DFT results

| Formula | Case | Method | Remark | log10(R_W(110)/R_Si₃N₄) for uptake at 250 °C | log10(R_W(110)/R_Si₃N₄) for uptake at 400 °C |
|---|---|---|---|---|---|
| bare W(110) vs. amorphous Si₃N₄ (4.3 nm⁻² NH₂, 4.3 nm⁻² NH) | initial uptake of MoCl5 after the inhibitor trimethylamine (100 Pa; a layer with a one-molecule gap in each cell wherever it stays), precursor pressure at the surface 10 Pa | transition-state theory on rev-vdW-DF2//r2SCAN+rVV10 (no better than guessing on published processes) | this method missed its lab check on sticking probabilities; first steps on ideal surfaces, not a film's selectivity; one patch of a glass that a learned potential made; the slab has a lower form; this approach missed its lab check on selectivity; uptake on Si3N4 may be too high; uptake on W(110) is rough | 0.0 | 0.5 |